| Crystal | System | Theory | Remark | Result |
|---|---|---|---|---|
| amorphous oxide of Ga and Zn in the atomic ratio 1:5 | O atom (bonded to 1 Ga and 3 Zn; 3.01 Å from the defect) at an O vacancy (charge +2; the missing O was bonded to 1 Ga and 2 Zn; nearest metals Zn at 2.2 Å, Zn at 2.3 Å, Ga at 2.7 Å, Ga at 3.1 Å and Zn at 3.3 Å) | LAK on r2SCAN geometries | such values missed their lab check; a learned potential made the glass; includes a lasting rearrangement of the glass | ¹⁷O quadrupolar coupling constant C_Q -1.73 MHz |
| m-hafnium oxide | niobium–vacancy defect pair (Nb_Hf–V_O), charge +2, spin 1/2, on the O site with 3 Hf at a mean 2.08 Å, about C1 symmetry, nucleus: Hf with 7 O at 2.04 to 2.27 Å, 3.42 Å from the atom with the most spin | PBEsol on HSE06 geometries | - | atomic spin population (Voronoi partitioning) 0.004 electrons |